r²SCAN run on an O vacancy with added N near the interface of amorphous ZrO2 on amorphous SiO2, 0.3 Å into the amorphous ZrO2 from interface 1 (remark: one site in one model; a lower structure may be missing; not checked against measurements) finished: binding energy with respect to atomic N (positive = exothermic binding) at E_F = E_V + E_g/2 of amorphous ZrO2 = 4.99 eV
r²SCAN run on V_O–N complex near the Al2O3/4H-SiC(0001) interface, depth 0.8 Å from interface 1 into amorphous Al2O3, 4H-SiC Si face (0001) (remark: one site in one model; not checked against measurements) finished: binding energy E_b referenced to an isolated N atom, positive for a bound state, with the defect charge unchanged at +1 = 4.11 eV